{"formula": "MgNbVO2F8", "sg": "Cm", "case": "+2.4% uniaxial strain along [100]", "xc": "r2SCAN+D3(BJ)", "lowest optical phonon at the zone centre (negative if imaginary) [cm⁻¹]": 44.58}
{"formula": "orthorhombic Li2Se", "sg": "Fdd2, orthorhombic", "xc": "PET-OMat-S (machine-learned potential)", "lowest optical phonon at the zone centre (negative if imaginary) [cm⁻¹]": 47.97}